- Na2TiGeS5 (Cmc21): r2SCAN electron effective mass 2.30 m_e
- CsKAsP2 (#69): r2SCAN+rVV10 electron effective mass 0.43 m_e
- TlTcH2Cl8 (C2/m): r2SCAN+rVV10 electron effective mass 3.80 m_e
- Na3Sr3Sb2P (#189): r2SCAN+rVV10 electron effective mass 0.37 m_e
- barite-type EuSO4: r2SCAN electron effective mass 0.51 m_e
- ZnAu2(CN)8·8H2O (#2): r2SCAN+rVV10 electron effective mass 3.10 m_e
- C11H10Br2O3 (P21): r2SCAN+rVV10 electron effective mass 3.80 m_e
- C8H14O4 (#1): r2SCAN+rVV10 electron effective mass 7.80 m_e